DFT results

| compound | system | method | remark | result |
|---|---|---|---|---|
| Si(110) surface with all other sites capped by H | band of the bend of SiH bonded to Ge and two Si (2 modes per cell) at the reacting site after the step Br* + H* → HBr(g) (at two bonded surface atoms (Ge-Br and Ge-H)), lateral cell size 1.3 nm² | PBEsol | the product may have lower forms | harmonic vibrational frequency (intensity-weighted average) 578 1/cm |
| amorphous InGaZnO4 with 6.9 OH per nm² | band of the Ga-O stretch of O bonded to Ga and W (one mode per cell) at the reacting site before the step O-H* + O-WF5* → (O)2WF4* + HF (earlier: WF6 binds at O-H and loses F as HF), 1.2 nm² cell | rev-vdW-DF2 | such values missed their lab check in r2SCAN+rVV10; one small patch, and a learned potential made the glass; less sure, as it couples to atoms that were held | ν̃_harm 435 1/cm |
| clean GaN(101̄0) | band of the antisymmetric N-C stretch of CH3 bonded to N (mixed with the rock of CH3 bonded to N; the lower in wavenumber of 2 such; 3 modes per cell) at the reacting site after the step Hf(NMe2)4 → Hf(NMe2)3* + NMe2*, lateral cell size 1.0 nm² | r²SCAN+rVV10 | the product may have lower forms | harmonic vibrational frequency (intensity-weighted average) 1054 1/cm; harmonic band position after H → D exchange 823 1/cm |
| hydroxylated monoclinic HfO₂(1̄11) with terminal and bridging OH densities of 2.3 and 2.3 nm⁻² respectively | band of the antisymmetric deformation of CH3 bonded to C (4 modes per cell) at the reacting site after the step O-H* + GaEt3 → O-GaEt2* + C2H6, lateral cell size 1.3 nm² | PBEsol | such values missed their lab check in r2SCAN+rVV10; the product may have lower forms | harmonic vibrational frequency (intensity-weighted average) 1420 1/cm |